Calculated properties

According to PBE0-D3(BJ)/SMD//B3LYP-D4 with no outer waters and a literature proton hydration energy, the protolytic equilibrium [Sb(C₄H₄O₆)(OH)(H₂O)] ⇌ H⁺ + [Sb(C₄H₃O₆)(OH)]⁻ + H₂O in aqueous medium (ligand, in any protonation state: L-tartrate) (remark: the same calculation in ωB97M-V/SMD missed its lab check; the method's mean absolute error on like measurements is 4.1 log units) has an acid dissociation constant (pKa) at 25 °C of 4.2.

According to r²SCAN, a Zn atom (bonded to 4 O; 3.54 Å from the defect) at interstitial H (charge +1; as a hydroxyl; nearest metals Zn at 2.3 Å, Zn at 2.5 Å, Zn at 2.5 Å, In at 2.6 Å and Ga at 2.7 Å) in amorphous 1:1:4 indium-gallium-zinc oxide (remark: such values missed their lab check; a learned potential made the glass) has a C_Q(⁶⁷Zn) of -21.4 MHz and an electric field gradient asymmetry parameter of 0.83.